Calculated properties

LDA gives In2AlGaTe4 [Cm] a mixing energy relative to InAlTe2 and InGaTe2 in the Cm structure of 0.405 meV atom⁻¹ and a frequency of the highest optical mode at Γ in the computed cell of 334.3 1/cm.